DFT results

| crystal | symmetry | case | method | remark | (0/-2) CTL above the VBM [eV] | (0/-2) CTL below the CBM [eV] |
|---|---|---|---|---|---|---|
| cristobalite-like GeSe2 | I-42d, No. 122 | C(Ge) | r2SCAN+rVV10 with HSE06 band edges | the carriers may be the host's own | 2.03 | 0.35 |